DFT-r2SCAN gives LiScPtIn (F-43m) an electrons per atom (filled shells, Sc 3d) of 1.8, a band centre from the Fermi level (filled shells, Sc 3d) of -1.95 eV, an electrons per atom (filled shells, Pt 5d) of 9.0, a band centre from the Fermi level (filled shells, Pt 5d) of -3.36 eV, an electrons per atom (filled shells, In 5s) of 1.2 and a band centre from the Fermi level (filled shells, In 5s) of -6.01 eV.

DFT-r2SCAN predicts that SrLa3O4Se3 (Amm2) has an electrons per atom (filled shells, Se 4p) of 4.4 and a band centre from the Fermi level (filled shells, Se 4p) of -2.01 eV.

DFT-r2SCAN gives B-type gadolinium disilicate an electrons per atom (filled shells, O 2p) of 5.0 and a band centre from the valence band top (filled shells, O 2p) of -2.63 eV.

DFT-r2SCAN gives TaVSn (Cmcm) an electrons per atom (filled shells, Sn 5p) of 2.9 and a band centre from the Fermi level (filled shells, Sn 5p) of -3.77 eV.

r2SCAN+U predicts that Y2Co(SO4)2(TeO3)2 (P-1) has an electrons per atom (filled shells, Y 4d) of 1.1, a band centre from the valence band top (filled shells, Y 4d) of -4.07 eV, an electrons per atom (filled shells, Co 3d) of 7.2, a band centre from the valence band top (filled shells, Co 3d) of -2.26 eV, an electrons per atom (filled shells, Te 5s) of 1.3 and a band centre from the valence band top (filled shells, Te 5s) of -8.33 eV.

r2SCAN+rVV10 predicts that C12H16Fe2N4O2S2 (Cc) has an electrons per atom (filled shells, C 2p) of 2.7, a band centre from the valence band top (filled shells, C 2p) of -5.91 eV, an electrons per atom (filled shells, O 2p) of 4.5, a band centre from the valence band top (filled shells, O 2p) of -6.41 eV, an electrons per atom (filled shells, S 3p) of 4.2 and a band centre from the valence band top (filled shells, S 3p) of -3.02 eV.

DFT-r2SCAN gives HoNiGa (Pnma) an electrons per atom (filled shells, Ga 4p) of 2.4 and a band centre from the Fermi level (filled shells, Ga 4p) of -2.48 eV.

DFT-r2SCAN gives Cr6Rh5Pt (Immm) an electrons per atom (filled shells, Cr 3d) of 4.9, a band centre from the Fermi level (filled shells, Cr 3d) of -1.94 eV, an electrons per atom (filled shells, Rh 4d) of 8.3, a band centre from the Fermi level (filled shells, Rh 4d) of -2.79 eV, an electrons per atom (filled shells, Pt 5d) of 8.9 and a band centre from the Fermi level (filled shells, Pt 5d) of -3.97 eV.

DFT-r2SCAN predicts that Y4Al3Sn (Pmm2) has an electrons per atom (filled shells, Sn 5p) of 3.1 and a band centre from the Fermi level (filled shells, Sn 5p) of -2.49 eV.

r2SCAN+rVV10 gives AmSe2I2 (P-1) an electrons per atom (filled shells, Am 6d) of 2.1, an electrons per atom (filled shells, Am 5f) of 6.4, a band centre from the Fermi level (filled shells, Am 5f) of -0.87 eV, an electrons per atom (filled shells, Se 4p) of 4.1, a band centre from the Fermi level (filled shells, Se 4p) of -2.68 eV and an electrons per atom (filled shells, I 5p) of 5.1.

DFT-r2SCAN predicts that scheelite-type CsTcO4 (I41/a) has an electrons per atom (filled shells, Cs 5p) of 6.0, a band centre from the valence band top (filled shells, Cs 5p) of -4.94 eV, an electrons per atom (filled shells, Tc 4d) of 4.2, a band centre from the valence band top (filled shells, Tc 4d) of -3.75 eV, an electrons per atom (filled shells, O 2p) of 4.7 and a band centre from the valence band top (filled shells, O 2p) of -1.43 eV.

r2SCAN+rVV10 gives Ba2AlTe4 (P21/m) an electrons per atom (filled shells, Ba 5p) of 6.0, a band centre from the Fermi level (filled shells, Ba 5p) of -13.52 eV, an electrons per atom (filled shells, Al 3p) of 2.0, an electrons per atom (filled shells, Te 5s) of 1.8, a band centre from the Fermi level (filled shells, Te 5s) of -10.80 eV and an electrons per atom (filled shells, Te 5p) of 4.9.